We ran a mean-field microkinetic model on r2SCAN+rVV10//rev-vdW-DF2 (worse than guessing on published processes) on thermal ALD of ruthenium films on Ru(0001) from Ru(CO)5, with O2 as the second reactant (doses: 10 Pa for 2 s then 100 Pa for 10 s, with 5 s purges) (remark: this model missed its lab check; the model has no sink for the precursor's carbon, so any that stays limits growth; unlimited, CVD-like growth from an endless supply of gas) and found that its net Ru deposition per ALD cycle at 200 °C is 100 atoms/nm².